Computed values

crystal; system; method; remark; Na 1s core-level binding energy shift relative to substitutional Na on the Mg site in charge state -1 [eV]
magnesium monoxide (MgO); complex of a missing oxygen atom and a sodium substitutional on magnesium (v_O–Na_Mg), charge +1, atom: Na with 5 O at 2.17 to 2.21 Å, part of the defect; PBEsol ΔSCF on r²SCAN geometries; such values missed their lab check, which had only other elements; 1.43